At the DFT (PBEsol) level, Hg3S2Se (space group No. 9) shows a volume per atom of 26.6 Å³/atom. At the HSE06 hybrid DFT level, WRh2Ni (space group No. 38) shows an enthalpy of formation of -0.20 eV atom⁻¹. According to HSE06 hybrid DFT, CrHfCN (space group No. 119) (superlattice with a 1 + 1 repeat) has a computed band-gap energy of 0.00 eV. At the DFT (PBEsol) level, Co3Ni3Pt2 (space group No. 47) (superlattice with a 1 + 1 repeat) shows a volume per atom of 11.7 Å³/atom.